First-principles data

Within HSE06, a Si vacancy near the interface of SiO2 on 4H-SiC(11-20) (3.8 Å into the 4H-SiC from interface 2, at a site bonded to 4 C) (remark: one site in one model; one charge is only metastable; this method missed its lab check) is found to have an E_opt(-3 → -4) above E_V of 4H-SiC of 3.80 eV, an ionic relaxation energy in charge state -4 after a vertical transition from charge state -3 of 0.43 eV, an E_opt(-4 → -3) above E_V of 4H-SiC of 2.96 eV, an ionic relaxation energy in charge state -3 after a vertical transition from charge state -4 of 0.40 eV and a ΔQ (-3/-4) of 0.9 amu^½ Å.

Within HSE06, an O vacancy near the interface of Al2O3 on 4H-SiC(0001) (1.8 Å into the amorphous Al2O3 from interface 2, the C face, (000-1), of 4H-SiC against Al2O3, at a site bonded to 3 Al) (remark: one site in one model; the glass itself may hold the carrier; this method missed its lab check; includes rebonding) is found to have an E_opt(0 → -1) above E_V of 4H-SiC of 3.39 eV, an ionic relaxation energy in charge state -1 after a vertical transition from charge state 0 of 0.97 eV, an E_opt(-1 → 0) above E_V of 4H-SiC of 1.20 eV, an ionic relaxation energy in charge state 0 after a vertical transition from charge state -1 of 1.22 eV and a ΔQ (0/-1) of 5.0 amu^½ Å.